Computed values

Formula & Symmetry & Functional & Remark & Average electron effective mass [mₑ] \\
\hline
orthorhombic Ca2GeMg2Sn & Imma & r2SCAN & doubtful: the gap is so narrow that the bands may be inverted & 0.43 \\
rhombohedral In4O9Sr3 & R32 & MGGAC & - & 0.33 \\
rhombohedral Bi2O6TiZn & R3 & LDA+U & - & 0.86 \\
trigonal ordered Mg0.25Hg0.75S & P3m1 & r2SCAN & - & 0.07 \\
orthorhombic BaMg2S2Se & Immm & LDA & - & 0.37 \\
CsCdGaCl6 & P312 & MS-B86bl & - & 0.94 \\
rhombohedral InLaS2 & R-3m & r2SCAN & - & 0.27 \\
trigonal F6Ni2Sr & P-31m & r2SCAN & doubtful & 6.41 \\
monoclinic SSe3Te3Y4 & C2 & TM & - & 0.49 \\
Ag2GaBSe4 & I-4 & r2SCAN & - & 0.13 \\
triclinic AsNa2PS4 & P1 & PBEsol & - & 0.58 \\
monoclinic Ba4F2O3 & C2/m & HLE17 & - & 0.83 \\
tetragonal Au5F8La & I-4m2 & r2SCAN & doubtful & 1.28 \\
Cd3HgSSe3 & Pm & HSE06 & - & 0.10 \\
trigonal AlCu2O4Sc & P-3m1 & r2SCAN+D3(BJ)-ATM & - & 0.64 \\
tetragonal Ag2F2SeSr2Te & P4mm & PBEsol & - & 0.23 \\
orthorhombic Li2NbO6Ta & Imm2 & AM05 & - & 0.56 \\
BaTl2S4 & Cccm & r2SCAN & - & 0.50 \\
monoclinic Al3InSe3Te & Cm & r2SCAN+D3(BJ) & doubtful & 0.40 \\
monoclinic AlCu2GaSe2Te2 & C2 & PBEsol & - & 0.06 \\
trigonal As2BaLi2Sr & P-3m1 & N12 & - & 0.38 \\
orthorhombic Cd3HgS2Se2 & Pmm2 & r2SCAN & - & 0.08 \\
trigonal NaRhSe2 & P-3m1 & PBEsol & - & 0.26 \\
Zn2SeTe & Pmn21 & TPSS & - & 0.10 \\